formula, system, functional, remark, C_Q(²H) [MHz], asymmetry parameter of the nuclear quadrupole interaction
melt-quenched amorphous InGaZnO4 (quench rate 270 K/ps), "H atom (neighbours Ga at 1.59 Å (which has 4 O); nearest O at 2.49 and 2.60 Å) at an O vacancy holding one H (charge -1; as H on metal; the missing O was bonded to 2 In and 2 Ga; nearest metals Ga at 1.8 Å, Ga at 2.3 Å, In at 2.5 Å, Zn at 3.4 Å and In at 3.5 Å)", LAK on r2SCAN geometries, "such values missed their lab check, which had only other elements; a learned potential made the glass; the structure isn't a minimum in HSE06; it may ionize in a larger cell; metals trap two of the electrons, and in HSE06 such forms are almost never as stable as charge +1; includes a lasting rearrangement of the glass", 0.062, 0.16
a-In–Ga–Zn–O with cation ratio In:Ga:Zn = 5:1:6, "H atom (neighbours Ga at 1.67 Å (which has 3 O), In at 1.83 Å (5 O); nearest O at 2.29 and 2.63 Å) at an O vacancy holding one H (charge -1; as H on metal; the missing O was bonded to 1 In, 1 Ga and 2 Zn; nearest metals Zn at 1.9 Å, Ga at 1.9 Å, In at 2.2 Å, Zn at 2.3 Å and Zn at 3.4 Å)", r²SCAN, "such values missed their lab check, which had only other elements; a learned potential made the glass; it may ionize in a larger cell; metals trap two of the electrons, and in HSE06 such forms are almost never as stable as charge +1", 0.086, 0.19
a-In–Ga–Zn–O with cation ratio In:Ga:Zn = 4:1:1, "H atom (of a hydroxyl; nearest O at 0.999 and 1.66 Å; its O has In at 2.07 Å (which has 5 O), In at 2.16 Å (6 O)) at interstitial H (charge +1; as a hydroxyl; nearest metals In at 2.7 Å, In at 2.8 Å, In at 2.9 Å, In at 3.0 Å and In at 3.1 Å)", LAK on r2SCAN geometries, "such values missed their lab check, which had only other elements; a learned potential made the glass; includes a lasting rearrangement of the glass", 0.195, 0.04
a-In–Ga–Zn–O with cation ratio In:Ga:Zn = 2:2:1, "H atom (of a hydroxyl; nearest O at 1.004 and 1.62 Å; its O has Ga at 1.92 Å (which has 5 O), In at 2.29 Å (6 O), In at 2.43 Å (5 O)) at interstitial H (charge -1; as a hydroxyl; nearest metals Ga at 2.4 Å, Zn at 2.6 Å, Zn at 2.6 Å, In at 2.8 Å and Ga at 2.9 Å)", r²SCAN, "such values missed their lab check, which had only other elements; a learned potential made the glass; it may ionize in a larger cell; metals trap two of the electrons, and in HSE06 such forms are almost never as stable as charge +1", 0.188, 0.03
a-In–Ga–Zn–O with cation ratio In:Ga:Zn = 1:3:2, "H atom (neighbours Zn at 1.69 Å (which has 3 O), Zn at 2.06 Å (4 O); nearest O at 2.79 and 2.85 Å) at interstitial H (charge -1; as H on metal; nearest metals Zn at 1.7 Å, Zn at 2.1 Å, Ga at 2.5 Å, In at 3.2 Å and Zn at 3.4 Å)", HSE06 on r2SCAN geometries, "such values missed their lab check, which had only other elements; a learned potential made the glass; usually not the lowest form at this charge", 0.051, 0.15
amorphous GaZnO_x (Ga/Zn = 5/1), "H atom (of a hydroxyl; nearest O at 0.969 and 1.99 Å; its O has Ga at 1.96 Å (which has 5 O), Ga at 1.98 Å (5 O)) at interstitial H (charge -1; as a hydroxyl; nearest metals Ga at 2.3 Å, Ga at 2.4 Å, Ga at 2.4 Å, Ga at 2.9 Å and Ga at 3.0 Å)", r²SCAN, "such values missed their lab check, which had only other elements; a learned potential made the glass; metals trap two of the electrons, and in HSE06 such forms are almost never as stable as charge +1", 0.279, 0.04
a-In–Ga–Zn–O with cation ratio In:Ga:Zn = 3:2:1, "H atom (of a hydroxyl; nearest O at 0.979 and 1.93 Å; its O has In at 2.10 Å (which has 5 O), Zn at 2.17 Å (5 O), In at 2.41 Å (4 O)) at interstitial H (charge -1; as a hydroxyl; nearest metals Zn at 2.3 Å, In at 2.5 Å, Ga at 2.6 Å, In at 2.8 Å and In at 3.4 Å)", LAK on r2SCAN geometries, "such values missed their lab check, which had only other elements; a learned potential made the glass; it may ionize in a larger cell; metals trap two of the electrons, and in HSE06 such forms are almost never as stable as charge +1", 0.256, 0.02
a-In–Ga–Zn–O with cation ratio In:Ga:Zn = 1:2:1, "H atom (of a hydroxyl; nearest O at 0.975 and 1.82 Å; its O has Ga at 1.93 Å (which has 5 O), In at 2.33 Å (4 O)) at interstitial H (charge -1; as a hydroxyl; nearest metals Ga at 2.5 Å, Ga at 2.6 Å, Zn at 2.6 Å, In at 2.8 Å and Ga at 2.8 Å)", r²SCAN, "such values missed their lab check, which had only other elements; a learned potential made the glass; it may ionize in a larger cell; metals trap two of the electrons, and in HSE06 such forms are almost never as stable as charge +1", 0.254, 0.04